LDA (VWN) run on Fe3PtNi8 [Pmmm], Co substituting for Ni (site 1 of 5), 12.5% Co finished: average DOS within approximately ±0.4 eV of the Fermi level = 0.915 states/eV per atom, spin polarisation of the electronic states near the Fermi level = -47.98 %, total spin magnetic moment of the cell = 14.43 μ_B, largest atomic spin magnetic moment = 2.813 μ_B
revPBE run on WSnS2Se2 [P3m1], neutral Se vacancy (next to 3 W), 24-atom cell finished: average DOS within approximately ±0.4 eV of the Fermi level = 0.373 states/eV per atom
DFT-LDA run on NaTl-type LiGa, neutral Ga vacancy, 32-atom cell finished: average DOS within approximately ±0.4 eV of the Fermi level = 0.162 states/eV per atom
PW91 run on ordered Mg2.5Zn2.5Au [No. 6] finished: average DOS within approximately ±0.4 eV of the Fermi level = 0.317 states/eV per atom
DFT (PBE) run on Ta5TiC6 [No. 65], substitutional Ge impurity at the C site (site 1 of 4), 16.7% Ge finished: average DOS within approximately ±0.4 eV of the Fermi level = 0.325 states/eV per atom
LAK run on CoPdNi4Si12 [No. 65] finished: average DOS within approximately ±0.4 eV of the Fermi level = 0.192 states/eV per atom
DFT (PBEsol) run on ordered Ge0.2Sn0.8 [No. 12], substitutional As impurity at the Sn site (site 3 of 4), 1 in 24 finished: average DOS within approximately ±0.4 eV of the Fermi level = 0.157 states/eV per atom
DFT (PBE) run on pyrite-type CuS2, substitutional Cl impurity at the S site, 1 in 16 finished: average DOS within approximately ±0.4 eV of the Fermi level = 0.478 states/eV per atom
DFT (r2SCAN) run on hP12-WB2 [P63/mmc], Cr substituting for W, 1 in 16 finished: average DOS within approximately ±0.4 eV of the Fermi level = 0.271 states/eV per atom
LAK run on RuCo3Si8 [No. 65] finished: average DOS within approximately ±0.4 eV of the Fermi level = 0.367 states/eV per atom
DFT (PBEsol) run on ordered Hf0.25Zr0.25Ti0.5Si2 [No. 8], substitutional Nb impurity at the Ti site, 1 in 4 finished: average DOS within approximately ±0.4 eV of the Fermi level = 0.327 states/eV per atom
DFT (PBE) run on tetragonal Fe2As, substitutional Ge impurity at the As site, 12.5% Ge finished: average DOS within approximately ±0.4 eV of the Fermi level = 0.966 states/eV per atom, spin polarisation of the electronic states near the Fermi level = -52.79 %, total spin magnetic moment of the cell = 27.58 μ_B, largest atomic spin magnetic moment = 2.581 μ_B